compound	symmetry	theory	result
MnGe2S4	R-3m	r2SCAN+rVV10	E_exfol 20.48 meV/Å^2
Ni2TaSe2	Pnma	r2SCAN+rVV10	E_exfol 25.09 meV/Å^2
titanium trisulfide	P21/m	r2SCAN+rVV10	E_exfol 22.2 meV/Å^2; exfoliation energy without dispersion correction 5.2 meV/Å^2
Sb2Te2S	R-3m	r2SCAN+D4	E_exfol 16.0 meV/Å^2; IP of the freestanding monolayer 5.113 eV; net magnetic moment per unit area of a freestanding monolayer 0 μB per nm²; calculated ΔE (lowest direct gap − fundamental gap, free-standing 1L) 0.19 eV; calculated bulk-to-monolayer band-gap widening 0.61 eV